{"compound": "MgO8Ta2Ti", "space_group": "P2", "method": "GGA-PBEsol", "E_f [eV atom⁻¹]": -3.0}
{"compound": "Mg3Se5Zn2", "space_group": "I4/mmm", "method": "MACE-MPA-0+D3(BJ) (machine-learned potential)", "E_f [eV atom⁻¹]": -1.0}
{"compound": "O5SnW", "space_group": "I4mm", "method": "r²SCAN+rVV10", "remark": "doubtful: it includes the strain energy of another functional's geometry", "E_f [eV atom⁻¹]": -1.9}
{"compound": "Cl6CsPSn2", "space_group": "P4/mmm", "method": "GGA-PBEsol", "E_f [eV atom⁻¹]": -0.6}
{"compound": "PtS2Se2V", "space_group": "C2/m", "method": "LDA", "remark": "doubtful: it includes the strain energy of another functional's geometry", "E_f [eV atom⁻¹]": -0.5}
{"compound": "AuBiTe4", "space_group": "P2/m", "method": "GGA-PBE", "remark": "doubtful: it includes the strain energy of another functional's geometry", "E_f [eV atom⁻¹]": -0.1}
{"compound": "HgSe4SiZn", "space_group": "I-4", "method": "GGA-PBE", "E_f [eV atom⁻¹]": -0.4}
{"compound": "Si8Ti3V", "space_group": "Pmm2", "method": "PET-OMAD-S (machine-learned potential)", "E_f [eV atom⁻¹]": -0.6}